Computed values

Within RPBE//rev-vdW-DF2, NH3 adsorbed on Rh(211) precovered with 1.7 hfac per nm² (1.78 nm² cell, hfac: hexafluoroacetylacetonate) (remark: the same calculation in rev-vdW-DF2 missed its lab check on clean surfaces; the layer has a lower arrangement that the search missed; the search may have missed a lower arrangement of the layer) is found to have an adsorption energy (negative if bound) of -1.02 eV.
adsorbed HCOOH on chd-precovered (1.2 nm⁻²) Ru(10-15) (1.69 nm² cell, chd: 1,3-cyclohexadiene) was studied in rev-vdW-DF2 (remark: this method missed its lab check on clean surfaces), where its adsorption energy (negative if bound) equals -1.12 eV.
HMe-amd adsorbed on Al-terminated NiAl(100) (HMe-amd: N,N'-dimethylacetamidine) was studied in rev-vdW-DF2 (remark: this method missed its lab check), where its adsorption energy (negative if bound) equals -3.20 eV and its formation energy (against CH4(g), NH3(g) and H2(g)) equals 1.35 eV.
Within optB88-vdW//rev-vdW-DF2, Co(iPr-dad)2 adsorbed on Si-terminated CoSi2(111) precovered with 4.0 CH3 per nm² (1.49 nm² cell, iPr-dad: 1,4-diisopropyl-1,4-diazabutadiene) (remark: the same calculation in rev-vdW-DF2 missed its lab check on clean surfaces) is found to have an adsorption energy (negative if bound) of -1.33 eV and a change in adsorption energy from the clean surface (positive if weaker) of 0.37 eV.
Within r²SCAN+rVV10, pyridine adsorbed on GaN(10-10), with one NH2 on each top Ga and one H on each top N (coverage 1.01 per nm², intact) (remark: not checked against measurements) is found to have an adsorption energy (negative if bound) of -0.50 eV.
atomic I adsorbed on Si-terminated NiSi2(111) precovered with 6.1 I per nm² (1.15 nm² cell) was studied in rev-vdW-DF2 (remark: this method missed its lab check on clean surfaces), where its adsorption energy (negative if bound) equals -1.97 eV and its change in adsorption energy from the clean surface (positive if weaker) equals 0.55 eV.
Within r²SCAN+rVV10//rev-vdW-DF2, Ir(acac)(CO)2 on Ir(211) at a precoverage of 2.2 Si per nm² (1.82 nm² cell, acac: acetylacetonate) (remark: the same calculation in rev-vdW-DF2 missed its lab check on clean surfaces) is found to have an adsorption energy (negative if bound) of -4.03 eV.
InMe3 adsorbed on bare amorphous HfO2 (coverage 0.84 per nm², intact) was studied in rev-vdW-DF2//r²SCAN+rVV10 (remark: not checked against measurements; one small patch, and a learned potential made the glass; at best metastable, as a reacted form is lower in r2SCAN+rVV10), where its adsorption energy (negative if bound) equals -1.34 eV.
HMe-amd adsorbed on Al/Cu-terminated θ-CuAl2(101) (HMe-amd: N,N'-dimethylacetamidine) was studied in optB88-vdW//rev-vdW-DF2 (remark: the same calculation in rev-vdW-DF2 missed its lab check), where its adsorption energy (negative if bound) equals -1.54 eV and its formation energy (against CH4(g), NH3(g) and H2(g)) equals 2.95 eV.
Within optB88-vdW//rev-vdW-DF2, MoO2Cl2 adsorbed on Si-terminated Mo3Si(110) precovered with 17.7 Si per nm² (1.35 nm² cell) (remark: the same calculation in rev-vdW-DF2 missed its lab check on clean surfaces; the surface itself rearranges; the layer rearranges into a higher form than its reference, and a lower one may exist; an adsorbed state may be short-lived; the search may have missed a lower arrangement of the layer) is found to have an adsorption energy (negative if bound) of -2.50 eV.
Within RPBE//rev-vdW-DF2, NO adsorbed on Mo(110) precovered with 8.9 Cl per nm² (1.12 nm² cell) (remark: the same calculation in rev-vdW-DF2 missed its lab check on clean surfaces) is found to have an adsorption energy (negative if bound) of -1.03 eV and a change in adsorption energy from the clean surface (positive if weaker) of 1.93 eV.
Within rev-vdW-DF2//r²SCAN+rVV10, SiMe3(OH) adsorbed on bare monoclinic ZrO2(-111) (coverage 0.75 per nm², intact) (remark: not checked against measurements; at best metastable, as a reacted form is lower in r2SCAN+rVV10) is found to have an adsorption energy (negative if bound) of -1.50 eV.